- Zr4O (01-12) (space group #148), outermost layer a half layer of Zr, subsurface 2 Zr and O: r2SCAN meta-GGA work function 3.1 eV
- cubic perovskite lanthanum titanium trioxide (310), outermost layer La (out of LaTiO), subsurface 2 O: r2SCAN meta-GGA work function 2.5 eV